First-principles data

* In-Ga-Zn oxide (amorphous, 10:1:1 metal atomic ratio), O atom (bonded to 3 In; to 4 In without the defect; 3.74 Å from the defect) at interstitial H (charge +1; as a hydroxyl; nearest metals In at 2.6 Å, In at 2.6 Å, Ga at 2.7 Å, In at 3.1 Å and Zn at 3.2 Å): r2SCAN (remark: not checked against measurements; a learned potential made the glass; without the cell's charged background, about 0.2 eV higher per unit of positive charge; with the core hole its sign may differ) initial-state O 1s binding-energy shift (relative to its element's mean in the defect-free film) -0.35 eV, initial-state O 1s binding-energy shift (relative to the same atom without the defect) -0.05 eV
* amorphous InGaZnO4 with a low mass density of 4.75 g cm⁻³, O atom (bonded to 1 In, 1 Ga and 1 Zn; 2.38 Å from the defect) at an O vacancy holding one H (charge +1; as H on metal; the missing O was bonded to 1 In, 1 Ga and 2 Zn; nearest metals Zn at 1.7 Å, Zn at 1.9 Å, Ga at 2.2 Å, In at 2.5 Å and Zn at 3.1 Å): r2SCAN (remark: not checked against measurements; a learned potential made the glass; without the cell's charged background, about 0.2 eV higher per unit of positive charge; with the core hole its sign may differ) initial-state O 1s binding-energy shift (relative to its element's mean in the defect-free film) 0.12 eV, initial-state O 1s binding-energy shift (relative to the same atom without the defect) 0.26 eV
* non-crystalline Ga2O3, O atom (bonded to 3 Ga; 2.92 Å from the defect) at interstitial H (charge -1; as a hydroxyl; nearest metals Ga at 2.5 Å, Ga at 2.5 Å, Ga at 2.6 Å, Ga at 2.7 Å and Ga at 2.7 Å): r2SCAN (remark: not checked against measurements; a learned potential made the glass; metals trap two of the electrons, and in HSE06 such forms are almost never as stable as charge +1; includes a lasting rearrangement of the glass; without the cell's charged background, about 0.2 eV higher per unit of positive charge; with the core hole its sign may differ) initial-state O 1s binding-energy shift (relative to its element's mean in the defect-free film) 0.27 eV, initial-state O 1s binding-energy shift (relative to the same atom without the defect) 0.14 eV
* In-Ga-Zn oxide (amorphous, 3:1:2 metal atomic ratio), O atom (bonded to 1 In, 1 Ga and 1 Zn; 3.69 Å from the defect) at an O vacancy (charge 0; the missing O was bonded to 3 In; nearest metals In at 1.3 Å, In at 1.9 Å, In at 2.6 Å, In at 3.6 Å and Zn at 3.8 Å): r2SCAN (remark: not checked against measurements; a learned potential made the glass; with the core hole its sign may differ) initial-state O 1s binding-energy shift (relative to its element's mean in the defect-free film) -0.20 eV, initial-state O 1s binding-energy shift (relative to the same atom without the defect) -0.12 eV
* amorphous In-Ga oxide (In:Ga = 1:1), O atom (of a hydroxyl; neighbours Ga at 1.85 Å (which has 4 O), In at 2.14 Å (3 O); H at 0.992 Å; 0.99 Å from the defect) at interstitial H (charge -1; as a hydroxyl; nearest metals Ga at 2.3 Å, In at 2.5 Å, In at 2.8 Å, In at 3.1 Å and In at 3.4 Å): r2SCAN (remark: not checked against measurements; a learned potential made the glass; metals trap two of the electrons, and in HSE06 such forms are almost never as stable as charge +1; includes a lasting rearrangement of the glass; without the cell's charged background, about 0.2 eV higher per unit of positive charge; with the core hole its sign may differ) initial-state O 1s binding-energy shift (relative to its element's mean in the defect-free film) 0.16 eV, initial-state O 1s binding-energy shift (relative to the same atom without the defect) 0.62 eV
* a-In-Ga-O (cation ratio In:Ga = 3:1), O atom (bonded to 3 In and 1 Ga; 2.94 Å from the defect) at an O vacancy holding two H (charge 0; as two H on metals; the missing O was bonded to 1 In and 2 Ga; nearest metals Ga at 1.8 Å, In at 2.2 Å, Ga at 2.5 Å, Ga at 2.9 Å and Ga at 3.5 Å): r2SCAN (remark: not checked against measurements; a learned potential made the glass; with the core hole its sign may differ) initial-state O 1s binding-energy shift (relative to its element's mean in the defect-free film) 0.40 eV, initial-state O 1s binding-energy shift (relative to the same atom without the defect) 0.18 eV
* In-Ga-Zn oxide (amorphous, 1:3:2 metal atomic ratio), O atom (bonded to 2 Ga and 1 Zn; 3.53 Å from the defect) at an O vacancy (charge +2; the missing O was bonded to 2 Ga and 1 Zn; nearest metals Ga at 2.3 Å, Zn at 2.7 Å, Ga at 3.2 Å, Ga at 3.4 Å and Zn at 3.5 Å): r2SCAN (remark: not checked against measurements; a learned potential made the glass; without the cell's charged background, about 0.2 eV higher per unit of positive charge; with the core hole its sign may differ) initial-state O 1s binding-energy shift (relative to its element's mean in the defect-free film) 0.03 eV, initial-state O 1s binding-energy shift (relative to the same atom without the defect) 0.40 eV
* In-Ga-Zn oxide (amorphous, 5:1:6 metal atomic ratio), O atom (bonded to 3 In and 1 Ga; 2.09 Å from the defect) at interstitial H (charge -1; as a hydroxyl; nearest metals Zn at 2.5 Å, In at 2.6 Å, In at 2.6 Å, Ga at 2.7 Å and Zn at 2.9 Å): r2SCAN (remark: not checked against measurements; a learned potential made the glass; it may ionize in a larger cell; metals trap two of the electrons, and in HSE06 such forms are almost never as stable as charge +1; without the cell's charged background, about 0.2 eV higher per unit of positive charge; with the core hole its sign may differ) initial-state O 1s binding-energy shift (relative to its element's mean in the defect-free film) 0.14 eV, initial-state O 1s binding-energy shift (relative to the same atom without the defect) -0.30 eV
* In-Ga-Zn oxide (amorphous, 1:2:1 metal atomic ratio), O atom (bonded to 3 In and 1 Ga; 2.76 Å from the defect) at interstitial H (charge +1; as a hydroxyl; nearest metals Ga at 2.4 Å, Zn at 2.7 Å, In at 2.7 Å, Ga at 2.8 Å and In at 3.0 Å): r2SCAN (remark: not checked against measurements; a learned potential made the glass; without the cell's charged background, about 0.2 eV higher per unit of positive charge; with the core hole its sign may differ) initial-state O 1s binding-energy shift (relative to its element's mean in the defect-free film) 0.49 eV, initial-state O 1s binding-energy shift (relative to the same atom without the defect) 0.10 eV
* a-In-Zn-O (cation ratio In:Zn = 1:5), O atom (bonded to 2 In and 2 Zn; 2.93 Å from the defect) at interstitial H (charge -1; as a hydroxyl; nearest metals Zn at 2.3 Å, Zn at 2.3 Å, Zn at 2.6 Å, Zn at 2.7 Å and Zn at 2.9 Å): r2SCAN (remark: not checked against measurements; a learned potential made the glass; it may ionize in a larger cell; metals trap two of the electrons, and in HSE06 such forms are almost never as stable as charge +1; without the cell's charged background, about 0.2 eV higher per unit of positive charge; with the core hole its sign may differ) initial-state O 1s binding-energy shift (relative to its element's mean in the defect-free film) -0.01 eV, initial-state O 1s binding-energy shift (relative to the same atom without the defect) 0.02 eV
* a-Ga-Zn-O (cation ratio Ga:Zn = 1:2), O atom (bonded to 2 Ga and 1 Zn; 3.08 Å from the defect) at an O vacancy holding one H (charge +1; as H on metal; the missing O was bonded to 2 Ga and 1 Zn; nearest metals Ga at 1.7 Å, Zn at 2.9 Å, Ga at 3.0 Å, Zn at 3.4 Å and Zn at 3.4 Å): r2SCAN (remark: not checked against measurements; a learned potential made the glass; without the cell's charged background, about 0.2 eV higher per unit of positive charge; with the core hole its sign may differ) initial-state O 1s binding-energy shift (relative to its element's mean in the defect-free film) 0.25 eV, initial-state O 1s binding-energy shift (relative to the same atom without the defect) 0.15 eV
* In-Ga-Zn oxide (amorphous, 4:1:1 metal atomic ratio), O atom (bonded to 3 In; 3.18 Å from the defect) at an O vacancy (charge +2; the missing O was bonded to 4 In; nearest metals In at 2.2 Å, In at 2.2 Å, In at 2.7 Å, In at 3.4 Å and In at 3.7 Å): r2SCAN (remark: not checked against measurements; a learned potential made the glass; includes a lasting rearrangement of the glass; without the cell's charged background, about 0.2 eV higher per unit of positive charge; with the core hole its sign may differ) initial-state O 1s binding-energy shift (relative to its element's mean in the defect-free film) 0.04 eV, initial-state O 1s binding-energy shift (relative to the same atom without the defect) -0.04 eV